Relaxed structures from a DFT study of these cases:
- a Si dangling bond (backed by two Si and one Ge) with B in place of the Si near the interface of HfO2/SiO2 on Si0.75Ge0.25(001) strained to Si
- a Si dangling bond (backed by two Si and one Ge) near the interface of HfO2/SiO2 on Si0.75Ge0.25(001) strained to Si

They can include metastable forms and reference structures, such as a clean host or a free molecule. Learned potentials proposed many of the starting structures, and made any amorphous part.

A periodic cell (BGe22H3Hf33O130Si99, charge -1, net moment 1 μB), relaxed in r2SCAN:
288
Lattice="10.8885 0 0 0 10.8885 0 1.0626 -0.3853 38.1647" pbc="T T T"
O 2.835 2.759 0.064
O 8.305 8.128 0.112
Si 4.041 3.855 0.23
Si 9.469 9.264 0.207
Si 1.588 1.744 0.33
Si 1.989 7.052 0.301
Si 4.059 9.382 0.286
Si 7.198 6.976 0.405
Si 7.493 1.795 0.495
Si 9.132 3.564 0.491
Ge 2.816 0.05 1.545
Si 0.233 8.13 1.506
Si 8.501 0.042 1.641
Si 5.665 2.764 1.615
Si 3.058 5.498 1.644
Ge 5.579 8.173 1.632
Ge 8.293 5.384 1.736
Ge 0.059 2.747 1.766
Si 4.281 1.367 2.946
Ge 1.547 4.202 3.005
Si 9.796 6.782 2.97
Si 1.509 9.516 2.976
Ge 7.008 9.603 2.978
Si 6.905 4.084 3.139
Si 4.326 6.799 3.114
Si 9.756 1.286 3.178
Si 5.597 0.029 4.381
Ge 2.92 2.726 4.368
Si 8.333 2.704 4.433
Si 0.189 5.498 4.442
Si 2.901 8.193 4.374
Ge 8.39 8.15 4.359
Si 5.638 5.463 4.52
Si 0.245 10.835 4.476
Si 1.573 1.358 5.815
Si 6.959 1.357 5.757
Si 4.247 4.097 5.794
Si 9.72 4.086 5.789
Si 1.555 6.848 5.759
Si 7.027 6.82 5.835
Si 4.269 9.538 5.783
Si 9.727 9.513 5.783
Ge 8.336 -0.005 7.144
Si 2.947 0.033 7.183
Ge 5.598 2.704 7.153
Si 11.082 2.722 7.172
Ge 2.893 5.476 7.167
Si 8.394 5.461 7.184
Ge 11.058 8.14 7.176
Si 5.642 8.18 7.181
Si 9.714 1.36 8.537
Si 4.277 1.363 8.6
Si 1.531 4.1 8.555
Ge 6.983 4.103 8.553
Si 4.301 6.802 8.564
Si 9.713 6.793 8.606
Si 6.993 9.526 8.573
Ge 1.547 9.557 8.562
Si 5.672 0.016 9.947
Si 11.001 -0.011 9.927
Si 2.932 2.792 9.911
Ge 8.339 2.685 9.97
Si 5.614 5.439 9.964
Si 11.085 5.442 9.959
Ge 2.95 8.168 9.97
Si 8.35 8.173 9.951
Si 1.522 1.395 11.122
Si 9.69 4.108 11.296
Si 1.55 6.797 11.344
Si 6.973 6.812 11.283
Si 4.354 9.554 11.307
Si 6.98 1.326 11.421
Si 4.294 4.085 11.398
Si 9.659 9.535 11.387
Ge 2.938 0.125 12.5
Ge 11.043 2.651 12.553
Si 2.976 5.538 12.729
Ge 8.317 5.467 12.695
Si 11.088 8.18 12.695
Si 5.61 2.658 12.816
Ge 5.681 8.186 12.75
Si 8.265 -0.064 12.85
Ge 1.582 4.041 13.895
Si 1.654 9.596 13.868
Si 9.74 1.3 14.059
Si 9.713 6.862 14.082
Si 4.335 1.143 14.166
Si 6.961 4.083 14.151
Si 4.229 6.945 14.2
Ge 6.836 9.595 14.442
B 4.93 10.284 14.978
Si 2.684 2.437 15.223
Si 10.91 5.204 15.215
Si 0.537 0.173 15.279
Si 8.703 2.969 15.304
Si 3.409 8.937 15.29
Si 5.834 5.759 15.429
Si 8.198 7.878 15.625
O 1.538 1.385 15.744
O 9.81 4.097 15.801
O 7.069 6.728 15.899
H 0.786 5.816 16.324
O 3.089 3.27 16.57
O 8.168 2.204 16.655
O 11.191 10.246 16.697
O 2.6 8.803 16.78
O 5.125 5.381 16.86
O 8.9 8.075 17.121
Si 1.331 9.376 17.623
Si 2.607 3.363 18.101
O 6.478 3.535 18.101
Si 7.87 2.711 18.152
O 1.081 3.957 18.225
O 10.045 5.899 18.16
Si 5.314 4.643 18.265
Si 9.837 7.501 18.314
O 11.295 8.206 18.285
O 2.695 1.892 18.749
O 9.236 3.459 18.661
O 3.827 4.21 18.792
Si 10.517 4.477 18.785
O 1.93 10.252 18.86
O 7.493 1.481 19.113
O 5.936 5.581 19.445
Si 2.061 0.75 19.671
O 9.088 7.758 19.775
O 0.567 1.294 20.052
O 6.68 10.07 20.14
Si 7.546 0.545 20.406
O 10.744 4.716 20.368
O 9.135 0.243 20.636
Si 6.383 5.18 20.947
O 2.92 0.568 21.033
Si 10.403 1.032 21.218
O 7.832 4.537 21.24
Si 9.221 7.986 21.369
Hf 6.007 8.787 21.446
O 5.287 4.145 21.59
O 6.373 6.647 21.667
O 7.072 1.22 21.792
O 3.257 5.755 21.822
O 10.362 8.962 21.788
Hf 9.729 4.462 21.962
O 10.035 2.412 22.071
O 4.155 8.229 22.058
O 9.34 6.573 22.228
O 7.861 8.547 22.185
O 2.846 3.142 22.323
Si 3.891 4.359 22.342
O 1.554 7.695 22.317
O 11.079 0.288 22.496
Si 3.018 7.18 22.53
O 5.419 10.258 22.725
Hf 3.139 1.032 22.93
O 11.296 4.81 23.3
Hf 0.705 9.237 23.293
Hf 7.588 6.619 23.467
O 2.602 9.953 23.452
Hf 6.582 0.846 23.675
O 4.9 1.944 23.729
O 1.599 1.815 23.904
O 3.847 4.59 24.003
O 6.474 4.996 23.977
Hf 10.441 1.541 24.11
O 8.864 4.858 24.105
O 8.412 1.971 24.164
O 3.351 7.196 24.207
O 5.89 7.6 24.2
Hf 1.851 3.827 24.327
Hf 4.454 9.182 24.271
O 11.466 7.826 24.825
Hf 10.433 6.029 24.879
O 8.728 7.442 24.933
O 10.641 10.601 24.89
O 6.226 10.141 25.043
Hf 5.046 5.915 25.137
O 3.722 0.332 25.224
Hf 7.51 3.599 25.164
O 11 3.071 25.416
O 1.381 5.477 25.621
O 6.58 1.666 25.694
Hf 4.543 2.19 25.867
O 2.721 3.01 26.058
O 5.594 4.004 26.09
Hf 2.163 7.311 26.164
O 3.722 8.766 26.181
O 6.701 6.267 26.483
O 3.764 6.014 26.663
O 8.609 9.76 26.673
O 9.789 5.989 26.757
Hf 6.826 -0.249 26.902
Hf 8.302 7.576 26.927
Hf 10.528 10.412 26.942
O 1.461 0.768 27.006
O 1.288 9.114 27.025
O 8 3.749 27.06
Hf 3.028 10.467 27.056
O 9.928 1.444 27.189
Hf 0.943 2.708 27.307
O 4.696 0.89 27.51
O 6.494 8.817 27.709
Hf 6.512 4.907 28.043
O 1.949 6.896 28.226
O 9.978 7.937 28.169
O 7.269 1.127 28.342
O 10.393 3.907 28.353
Hf 8.88 2.488 28.53
O 2.241 3.784 28.474
O 4.905 3.667 28.614
Hf 3.383 5.462 28.647
O 8.027 6.163 28.701
Hf 9.958 5.848 28.899
O 5.226 6.384 29.002
O 2.776 9.712 29.024
O 10.622 10.325 29.027
Hf 0.836 8.503 29.132
Hf 5.599 1.873 29.354
O 0.923 1.859 29.502
Hf 5.764 8.323 29.538
O 7.3 3.459 29.556
O 5.413 10.482 29.818
O 3.728 1.501 30.047
O 11.068 6.928 30.265
O 9.278 1.871 30.425
Hf 2.356 2.961 30.352
O 2.905 5.104 30.534
O 7.38 8.194 30.516
Hf 10.899 0.481 30.737
Hf 3.61 10.357 30.676
O 9.535 4.657 30.886
O 4.405 8.464 31.042
O 0.914 9.351 31.041
O 5.847 2.498 31.39
Hf 7.927 3.234 31.546
O 1.945 0.845 31.752
O 1.051 3.678 31.804
Si 10.571 4.493 32.106
Si 7.707 8.392 32.086
O 3.497 3.369 32.223
O 7.068 4.92 32.218
O 9.167 7.83 32.35
Hf 11.16 7.86 32.298
O 9.877 0.083 32.428
O 2.388 7.203 32.41
O 7.46 9.94 32.458
Hf 2.508 5.173 32.612
Si 4.829 2.592 32.667
O 7.801 1.692 32.773
O 11.229 5.803 32.773
O 6.496 7.58 32.902
O 3.207 9.826 32.852
O 4.258 1.104 33.028
Si 8.404 0.234 33.072
Si 2.744 0.465 33.142
O 4.719 5.933 33.085
Hf 4.048 7.94 33.114
O 9.746 3.575 33.202
Si 6.368 5.926 33.236
O 5.434 3.31 34
O 11.185 8.714 34.085
O 1.916 0.769 34.456
O 2.436 5.178 34.57
O 7.177 5.825 34.648
O 8.253 0.05 34.693
Si 9.968 3.421 34.868
O 3.409 7.588 34.967
O 11.498 2.873 35.195
O 8.775 2.49 35.397
O 9.627 4.901 35.403
O 9.248 7.455 35.383
O 3.477 2.53 35.465
Si 5.104 2.785 35.53
Si 10.746 8.125 35.519
Si 1.945 1.95 35.581
Si 8.478 6.047 35.611
Si 2.431 6.427 35.598
Si 7.794 1.223 35.708
O 6.182 1.549 35.65
O 11.809 6.956 35.86
O 5.438 3.775 36.781
O 10.808 9.193 36.768
O 1.847 1.259 37.038
O 2.832 5.851 37.064
O 7.862 5.968 37.107
O 8.117 0.759 37.208
H 5.771 9.569 37.24
H 10.683 3.605 37.329
O 4.007 7.9 37.966

A periodic cell (BGe22H3Hf33O130Si99), relaxed in r2SCAN:
288
Lattice="10.8885 0 0 0 10.8885 0 1.0626 -0.3853 38.1647" pbc="T T T"
O 2.827 2.772 0.088
O 8.293 8.144 0.135
Si 4.035 3.866 0.232
Si 9.463 9.275 0.209
Si 1.579 1.755 0.333
Si 1.983 7.06 0.299
Si 4.051 9.395 0.287
Si 7.189 6.987 0.407
Si 7.488 1.806 0.493
Si 9.126 3.577 0.493
Ge 2.807 0.061 1.549
Si 0.226 8.139 1.507
Si 8.497 0.055 1.643
Si 5.66 2.774 1.616
Si 3.053 5.51 1.646
Ge 5.569 8.185 1.635
Ge 8.284 5.394 1.74
Ge 0.049 2.758 1.77
Si 4.274 1.377 2.946
Ge 1.538 4.215 3.004
Si 9.788 6.793 2.97
Si 1.5 9.525 2.976
Ge 6.998 9.62 2.977
Si 6.896 4.095 3.141
Si 4.316 6.812 3.117
Si 9.746 1.298 3.182
Si 5.59 0.045 4.386
Ge 2.911 2.737 4.364
Si 8.324 2.718 4.435
Si 0.18 5.509 4.443
Si 2.89 8.204 4.377
Ge 8.378 8.162 4.354
Si 0.236 -0.043 4.475
Si 5.628 5.475 4.52
Si 1.565 1.369 5.81
Si 6.95 1.378 5.765
Si 4.234 4.109 5.791
Si 9.711 4.098 5.79
Si 7.018 6.832 5.831
Si 1.541 6.86 5.763
Si 4.261 9.549 5.781
Si 9.713 9.524 5.778
Ge 8.328 0.007 7.141
Si 2.938 0.044 7.177
Ge 5.588 2.731 7.161
Si 11.073 2.731 7.169
Ge 2.878 5.482 7.164
Si 8.384 5.475 7.183
Si 5.632 8.19 7.177
Ge 11.036 8.151 7.176
Si 9.707 1.37 8.534
Ge 1.532 9.568 8.55
Si 4.267 1.375 8.593
Si 1.518 4.108 8.555
Ge 6.978 4.131 8.567
Si 4.291 6.807 8.555
Si 9.698 6.8 8.611
Si 6.984 9.536 8.567
Si 5.666 0.03 9.935
Si 10.995 -0.002 9.924
Si 2.926 2.802 9.907
Ge 2.921 8.159 9.947
Ge 8.334 2.696 9.97
Si 11.066 5.443 9.961
Si 5.603 5.473 9.983
Si 8.335 8.19 9.955
Si 1.5 1.422 11.12
Si 9.663 4.128 11.308
Si 1.534 6.794 11.34
Si 6.955 6.861 11.318
Si 4.314 9.567 11.258
Si 6.974 1.333 11.412
Si 4.289 4.092 11.392
Si 9.655 9.542 11.381
Ge 2.891 0.103 12.468
Ge 11.023 2.666 12.565
Si 2.956 5.524 12.721
Ge 8.285 5.477 12.72
Si 11.067 8.169 12.69
Si 8.27 -0.05 12.837
Si 5.617 2.672 12.805
Ge 5.598 8.233 12.768
Ge 1.592 4.019 13.904
Si 1.641 9.57 13.863
Si 4.33 1.13 14.104
Si 9.745 1.289 14.064
Si 9.719 6.84 14.091
Si 6.957 4.066 14.179
Si 4.213 6.901 14.206
Ge 6.903 9.597 14.464
B 4.954 10.233 14.879
Si 2.679 2.402 15.237
Si 10.922 5.182 15.236
Si 0.531 0.144 15.29
Si 8.705 2.941 15.329
Si 3.367 8.867 15.29
Si 5.824 5.737 15.455
Si 8.214 7.832 15.647
O 1.534 1.356 15.745
O 9.811 4.079 15.798
O 7.056 6.718 15.905
H 0.795 5.805 16.339
O 3.103 3.229 16.57
O 8.184 2.163 16.672
O 11.187 10.219 16.702
O 2.617 8.829 16.792
O 5.093 5.396 16.874
O 8.912 8.053 17.124
Si 1.328 9.37 17.65
O 6.501 3.559 18.03
Si 2.614 3.333 18.111
Si 7.872 2.706 18.164
O 1.091 3.938 18.215
O 10.056 5.876 18.154
Si 5.32 4.636 18.273
Si 9.846 7.474 18.331
O 11.309 8.175 18.274
O 2.697 1.859 18.742
O 9.248 3.44 18.654
O 3.84 4.176 18.789
Si 10.529 4.457 18.801
O 1.92 10.242 18.878
O 7.442 1.507 19.136
O 5.944 5.562 19.448
Si 2.062 0.741 19.702
O 9.093 7.745 19.772
O 0.573 1.296 20.067
O 6.673 10.071 20.144
Si 7.537 0.547 20.419
O 10.756 4.704 20.373
O 9.135 0.261 20.599
O 2.928 0.559 21.049
Si 6.394 5.181 20.96
Si 10.393 1.036 21.225
O 7.843 4.532 21.23
Si 9.229 7.988 21.373
Hf 6.008 8.796 21.472
O 5.295 4.148 21.598
O 6.388 6.655 21.662
O 7.084 1.209 21.813
O 3.263 5.753 21.824
O 10.383 8.96 21.758
Hf 9.734 4.463 21.98
O 4.155 8.228 22.04
O 10.029 2.416 22.073
O 9.343 6.575 22.226
O 7.876 8.558 22.187
O 2.861 3.136 22.329
O 1.557 7.69 22.319
Si 3.899 4.359 22.353
O 11.049 0.282 22.504
Si 3.023 7.18 22.53
O 5.407 10.27 22.739
Hf 3.153 1.031 22.956
O 11.303 4.811 23.303
Hf 0.704 9.233 23.294
Hf 7.596 6.63 23.478
O 2.596 9.95 23.456
Hf 6.585 0.846 23.701
O 4.91 1.955 23.746
O 1.596 1.812 23.9
O 3.849 4.596 24.011
O 6.481 5.007 23.976
Hf 10.44 1.538 24.125
O 8.87 4.86 24.102
O 8.414 1.975 24.173
O 3.359 7.203 24.206
O 5.894 7.613 24.189
Hf 1.855 3.826 24.335
Hf 4.449 9.188 24.286
O 11.469 7.824 24.825
Hf 10.438 6.027 24.891
O 8.736 7.445 24.939
O 10.644 10.597 24.898
Hf 5.051 5.923 25.14
O 6.225 10.143 25.056
O 3.721 0.337 25.22
Hf 7.511 3.604 25.17
O 11.004 3.074 25.42
O 1.388 5.477 25.626
O 6.586 1.668 25.711
Hf 4.549 2.196 25.886
O 2.723 3.008 26.061
O 5.597 4.011 26.086
Hf 2.164 7.312 26.171
O 3.723 8.769 26.189
O 6.704 6.271 26.482
O 3.768 6.019 26.666
O 8.608 9.762 26.68
O 9.793 5.989 26.765
Hf 6.824 -0.251 26.921
Hf 8.304 7.58 26.938
O 1.46 0.77 27.01
O 1.287 9.115 27.029
Hf 10.526 10.414 26.951
O 8.002 3.753 27.064
Hf 3.025 10.469 27.064
O 9.927 1.447 27.191
Hf 0.942 2.71 27.317
O 4.696 0.883 27.515
O 6.499 8.811 27.719
Hf 6.513 4.91 28.047
O 1.949 6.896 28.23
O 9.98 7.939 28.176
O 7.271 1.126 28.354
O 10.393 3.909 28.361
Hf 8.88 2.49 28.537
O 2.244 3.783 28.479
O 4.908 3.659 28.605
Hf 3.383 5.463 28.65
O 8.027 6.167 28.704
Hf 9.958 5.849 28.909
O 5.227 6.38 29.007
O 2.774 9.714 29.027
O 10.622 10.327 29.034
Hf 0.837 8.505 29.138
Hf 5.6 1.874 29.363
O 0.923 1.861 29.506
Hf 5.765 8.32 29.547
O 7.299 3.463 29.561
O 5.412 10.479 29.821
O 3.729 1.502 30.054
O 11.069 6.931 30.273
O 9.278 1.875 30.432
Hf 2.355 2.962 30.36
O 2.907 5.105 30.538
O 7.38 8.194 30.526
Hf 10.898 0.483 30.744
Hf 3.609 10.357 30.68
O 9.534 4.662 30.893
O 4.402 8.463 31.048
O 0.917 9.355 31.047
O 5.847 2.502 31.397
Hf 7.926 3.238 31.552
O 1.945 0.851 31.759
O 1.05 3.683 31.809
Si 10.571 4.499 32.112
Si 7.706 8.396 32.096
O 3.496 3.373 32.23
O 7.068 4.923 32.227
Hf 11.158 7.863 32.302
O 9.877 0.086 32.435
O 2.387 7.207 32.418
O 9.166 7.835 32.362
O 7.457 9.944 32.465
Hf 2.508 5.178 32.615
Si 4.828 2.596 32.672
O 7.801 1.698 32.784
O 11.228 5.808 32.781
O 6.494 7.584 32.912
O 3.208 9.831 32.859
O 4.258 1.111 33.042
Si 8.402 0.238 33.077
Si 2.744 0.47 33.148
O 4.716 5.936 33.093
Hf 4.047 7.944 33.119
O 9.746 3.581 33.21
Si 6.366 5.93 33.242
O 5.432 3.316 34.007
O 11.187 8.716 34.094
O 1.916 0.775 34.463
O 2.43 5.18 34.577
O 8.252 0.055 34.701
O 7.173 5.829 34.657
Si 9.965 3.427 34.873
O 3.407 7.593 34.975
O 11.494 2.879 35.209
O 8.774 2.497 35.411
O 9.625 4.905 35.416
O 9.247 7.46 35.398
O 3.475 2.536 35.483
Si 5.101 2.79 35.533
Si 10.746 8.128 35.523
Si 1.942 1.957 35.584
Si 8.475 6.051 35.615
Si 2.428 6.431 35.599
Si 7.792 1.23 35.71
O 6.179 1.556 35.663
O 11.809 6.964 35.88
O 5.433 3.781 36.789
O 10.803 9.2 36.776
O 1.841 1.267 37.047
O 2.832 5.855 37.07
O 7.859 5.975 37.116
O 8.111 0.765 37.215
H 5.766 9.584 37.246
H 10.688 3.627 37.339
O 3.998 7.913 37.977

A periodic cell (BGe22H3Hf33O130Si99, charge -2), relaxed in r2SCAN:
288
Lattice="10.8885 0 0 0 10.8885 0 1.0626 -0.3853 38.1647" pbc="T T T"
O 2.832 2.755 0.06
O 8.301 8.124 0.108
Si 4.037 3.852 0.233
Si 9.465 9.261 0.211
Si 1.584 1.74 0.332
Si 1.987 7.05 0.304
Si 4.055 9.38 0.293
Si 7.195 6.973 0.408
Si 7.489 1.792 0.501
Si 9.126 3.56 0.499
Si 0.23 8.126 1.51
Ge 2.81 0.048 1.55
Si 8.499 0.039 1.643
Si 5.662 2.761 1.618
Si 3.055 5.495 1.646
Ge 5.576 8.168 1.636
Ge 8.289 5.382 1.743
Ge 0.057 2.744 1.77
Si 4.277 1.365 2.951
Ge 1.544 4.199 3.011
Si 9.794 6.78 2.976
Si 1.506 9.511 2.98
Ge 7.006 9.599 2.982
Si 6.901 4.08 3.144
Si 4.321 6.795 3.118
Si 9.752 1.283 3.181
Si 5.593 0.026 4.38
Ge 2.918 2.724 4.375
Si 8.33 2.7 4.437
Si 0.187 5.497 4.448
Ge 8.388 8.148 4.365
Si 2.899 8.19 4.377
Si 5.637 5.461 4.525
Si 0.243 10.834 4.479
Si 1.571 1.354 5.822
Si 6.955 1.351 5.759
Si 4.247 4.095 5.802
Si 9.718 4.084 5.796
Si 1.555 6.846 5.765
Si 7.025 6.817 5.842
Si 4.268 9.536 5.788
Si 9.726 9.513 5.79
Ge 8.334 -0.006 7.149
Si 2.948 0.032 7.19
Ge 5.598 2.699 7.157
Si 11.081 2.721 7.178
Ge 2.893 5.476 7.175
Si 8.394 5.46 7.191
Ge 11.057 8.141 7.182
Si 5.641 8.181 7.189
Si 9.713 1.357 8.539
Si 4.277 1.361 8.609
Si 1.53 4.099 8.56
Ge 6.98 4.103 8.555
Si 4.303 6.803 8.573
Si 9.711 6.795 8.612
Si 6.992 9.526 8.581
Ge 1.548 9.556 8.569
Si 10.998 -0.01 9.929
Si 2.933 2.795 9.917
Si 5.671 0.014 9.955
Ge 8.341 2.686 9.972
Si 5.617 5.438 9.966
Si 11.086 5.444 9.962
Ge 2.956 8.172 9.981
Si 8.352 8.173 9.957
Si 1.516 1.397 11.122
Si 9.693 4.11 11.297
Si 6.978 6.805 11.287
Si 4.36 9.556 11.328
Si 6.981 1.325 11.426
Si 4.298 4.089 11.406
Si 1.552 6.796 11.351
Si 9.663 9.536 11.396
Ge 2.942 0.135 12.502
Ge 11.042 2.652 12.549
Si 2.982 5.542 12.736
Ge 8.325 5.465 12.692
Si 11.093 8.184 12.702
Si 5.613 2.662 12.82
Ge 5.687 8.192 12.764
Si 8.271 -0.062 12.854
Ge 1.582 4.042 13.892
Si 1.66 9.603 13.868
Si 9.746 1.303 14.06
Si 9.716 6.86 14.083
Si 4.347 1.14 14.168
Si 6.968 4.087 14.151
Si 4.232 6.952 14.206
Ge 6.836 9.609 14.446
B 4.929 10.277 14.928
Si 2.692 2.44 15.215
Si 10.912 5.205 15.21
Si 0.544 0.178 15.275
Si 8.71 2.975 15.299
Si 3.424 8.95 15.279
Si 5.84 5.764 15.422
Si 8.204 7.886 15.621
O 1.544 1.391 15.742
O 9.817 4.098 15.811
O 7.069 6.739 15.896
H 0.793 5.817 16.317
O 3.095 3.272 16.567
O 8.171 2.208 16.652
O 11.197 10.255 16.698
O 2.605 8.807 16.773
O 5.137 5.379 16.857
O 8.905 8.071 17.123
Si 1.339 9.38 17.616
Si 7.878 2.71 18.149
Si 2.615 3.36 18.097
O 6.487 3.536 18.112
O 1.089 3.954 18.229
O 10.058 5.899 18.163
Si 5.32 4.644 18.263
Si 9.846 7.501 18.311
O 11.301 8.211 18.283
O 9.244 3.455 18.663
O 2.707 1.892 18.75
O 3.834 4.21 18.789
Si 10.525 4.474 18.785
O 1.936 10.252 18.86
O 7.501 1.478 19.109
O 5.936 5.583 19.447
Si 2.073 0.749 19.673
O 9.096 7.752 19.775
O 0.581 1.298 20.056
O 6.692 10.061 20.131
Si 7.559 0.535 20.398
O 10.747 4.712 20.369
O 9.151 0.235 20.618
Si 6.383 5.175 20.946
O 2.931 0.568 21.035
Si 10.41 1.029 21.213
O 7.832 4.531 21.237
Si 9.224 7.979 21.369
Hf 6.009 8.781 21.437
O 5.287 4.14 21.59
O 6.373 6.64 21.67
O 7.093 1.206 21.788
O 3.258 5.748 21.83
O 10.362 8.955 21.792
Hf 9.729 4.457 21.962
O 4.156 8.223 22.049
O 10.035 2.407 22.067
O 9.341 6.567 22.229
O 7.862 8.538 22.18
O 2.846 3.139 22.325
Si 3.895 4.352 22.347
O 1.556 7.689 22.317
O 11.078 0.283 22.495
Si 3.02 7.177 22.531
O 5.439 10.242 22.717
Hf 3.146 1.03 22.938
O 11.293 4.804 23.3
Hf 0.708 9.235 23.294
O 2.603 9.949 23.444
Hf 7.586 6.616 23.469
Hf 6.597 0.837 23.671
O 4.92 1.94 23.71
O 1.594 1.812 23.905
O 3.852 4.578 24.011
O 6.47 4.993 23.98
Hf 10.44 1.538 24.108
O 8.86 4.857 24.107
O 8.415 1.975 24.162
O 3.352 7.192 24.206
O 5.89 7.597 24.199
Hf 1.85 3.821 24.329
Hf 4.454 9.184 24.27
O 11.464 7.825 24.824
Hf 10.431 6.027 24.878
O 8.727 7.444 24.93
O 10.644 10.599 24.891
O 6.22 10.137 25.045
Hf 5.044 5.917 25.141
O 3.721 0.332 25.21
Hf 7.503 3.595 25.164
O 10.995 3.07 25.415
O 1.38 5.477 25.618
O 6.578 1.667 25.69
Hf 4.53 2.194 25.84
O 2.708 3.016 26.069
O 5.591 4.01 26.103
Hf 2.158 7.312 26.167
O 3.72 8.761 26.18
O 6.698 6.273 26.481
O 3.76 6.016 26.667
O 8.602 9.769 26.672
O 9.792 5.993 26.756
Hf 6.8 -0.245 26.904
Hf 8.298 7.589 26.924
Hf 10.521 10.412 26.941
O 1.458 0.771 27.013
O 1.284 9.117 27.025
Hf 3.034 10.472 27.048
O 7.999 3.753 27.059
O 9.928 1.446 27.19
Hf 0.941 2.709 27.305
O 4.71 0.903 27.504
O 6.513 8.803 27.714
Hf 6.508 4.913 28.041
O 1.941 6.897 28.227
O 9.977 7.946 28.165
O 7.272 1.129 28.343
O 10.389 3.91 28.355
Hf 8.875 2.49 28.524
O 2.231 3.791 28.48
O 4.889 3.704 28.644
Hf 3.387 5.464 28.65
O 8.026 6.166 28.7
Hf 9.957 5.853 28.89
O 5.224 6.397 29.003
O 2.768 9.714 29.025
O 10.617 10.329 29.03
Hf 0.834 8.507 29.129
Hf 5.59 1.882 29.33
O 0.919 1.863 29.509
Hf 5.767 8.328 29.535
O 7.293 3.462 29.55
O 5.41 10.482 29.806
O 3.724 1.503 30.039
O 11.059 6.934 30.267
O 9.272 1.874 30.425
Hf 2.355 2.966 30.35
O 2.894 5.115 30.538
O 7.379 8.197 30.522
Hf 10.895 0.485 30.735
Hf 3.609 10.36 30.668
O 9.53 4.655 30.889
O 4.406 8.469 31.045
O 0.909 9.354 31.044
O 5.844 2.502 31.385
Hf 7.919 3.234 31.538
O 1.945 0.846 31.75
O 1.048 3.677 31.806
Si 10.567 4.491 32.107
Si 7.704 8.396 32.091
O 3.496 3.373 32.222
O 7.067 4.923 32.218
Hf 11.156 7.861 32.294
O 9.874 0.089 32.43
O 2.383 7.206 32.412
O 9.163 7.834 32.358
O 7.455 9.944 32.462
Hf 2.502 5.174 32.61
Si 4.829 2.595 32.662
O 7.796 1.697 32.775
O 11.225 5.803 32.772
O 6.494 7.583 32.908
O 3.207 9.829 32.855
O 4.258 1.108 33.028
Si 8.4 0.24 33.073
Si 2.744 0.467 33.139
O 4.718 5.935 33.085
Hf 4.045 7.942 33.11
O 9.747 3.574 33.207
Si 6.367 5.928 33.236
O 5.431 3.312 33.998
O 11.181 8.714 34.086
O 1.915 0.772 34.453
O 2.436 5.18 34.57
O 7.175 5.824 34.649
O 8.252 0.055 34.695
Si 9.967 3.421 34.871
O 3.408 7.591 34.966
O 11.496 2.873 35.198
O 8.772 2.493 35.402
O 9.627 4.902 35.407
O 9.246 7.454 35.384
O 3.474 2.531 35.465
Si 5.102 2.787 35.529
Si 10.744 8.125 35.519
O 6.179 1.55 35.649
Si 1.944 1.95 35.582
Si 8.476 6.046 35.614
Si 2.431 6.429 35.598
Si 7.792 1.226 35.712
O 11.808 6.956 35.858
O 5.434 3.774 36.781
O 10.806 9.191 36.77
O 1.845 1.256 37.037
O 2.83 5.853 37.064
O 7.86 5.965 37.109
O 8.111 0.76 37.211
H 5.767 9.567 37.245
H 10.672 3.599 37.334
O 4.004 7.898 37.968
